DFT results

formula; space group; functional; result
tetragonal calcium tungstate; -; HSE; theoretical smallest direct gap 5.70 eV
BiGeSbO6; P312; HSE; "theoretical smallest direct gap 4.23 eV; density 7.26 g/cc; energy above the convex hull of competing phases -8 meV/atom"